First-principles data

Au3Pt2Ca (space group P6/mmm, #191) by r²SCAN -> wavelength (dip in reflectance) 460 nm, reflectance (dip in reflectance) 49 %
C15H15NO4 (space group P-1) by r²SCAN+rVV10 -> field gradient Vzz (N) -10.5 ×10²¹ V/m², field gradient's asymmetry (N) 0.41, quadrupole coupling size (N) 5.19 MHz, highest NQR line (N) 4.43 MHz
V3Ni2AgCa2O12 (space group I41/acd, #142) by r²SCAN+U -> electron mass (in the ab plane) 18 m_e, electron mass (along c) 18 m_e
Pd7AsP2 (space group I4/mmm) by r²SCAN -> interband ε2 (0.5 eV) 54, interband ε2 (0.75 eV) 80, interband ε2 (1 eV) 51, interband ε2 (1.25 eV) 34, interband ε2 (1.5 eV) 22, interband ε2 (2 eV) 18
ZrLi2K2S4 (space group C2/m, #12) by r²SCAN shifted to the HSE06 gap -> computed onset above band gap 0.11 eV, onset of direct absorption at 10 per μm 3.48 eV, direct absorption at 589 nm 0.00 per μm, efficiency of an ideal solar cell 0.5 μm thick by direct absorption 15.4 %
Ga2Pt2ScSr (space group P-3m1, #164) by r²SCAN -> shear modulus 31.0 GPa, Young's modulus 83.3 GPa, Poisson ratio 0.34, density 8.88 g/cm³, hydrostatic bulk modulus 81.9 GPa, universal anisotropy index 0.68
Ga6Pt8Rh (space group R-3, #148) by r²SCAN -> mean Bader charge (Rh) -0.38 e, mean Bader charge (Pt) -0.61 e, mean Bader charge (Ga) 0.88 e
Al2GaCuLa (space group Imm2, #44) by r²SCAN (remark: metallic, and in good metals electrons carry most of the heat) -> electronic thermal conductivity by Wiedemann Franz at 300 K 43 W/(m K), bulk over shear modulus 1.56, longitudinal sound speed 5.32 km/s, transverse sound speed 3.13 km/s, mean sound speed 3.47 km/s, Debye temperature 384 K, minimum lattice thermal conductivity 0.89 W/(m K)
Ir7Mg4Sb6 (space group Im-3m, #229) by r²SCAN -> shear modulus 74.1 GPa, Young's modulus 191 GPa, Poisson ratio 0.29, density 11.7 g/cm³, hydrostatic bulk modulus 153 GPa, universal anisotropy index 0.05
Pa3Tl4SbO12 (space group Im-3m, #229) by r²SCAN -> electron effective mass 2.40 electron masses
CdPF6Cl (space group P1, #1) by HSE -> computed band gap 5.02 eV
AlIn2Y2 (space group C2/m, #12) by r²SCAN -> nearest neighbours (In–Al) 2.74 Å, nearest neighbours (Y–In) 3.15 Å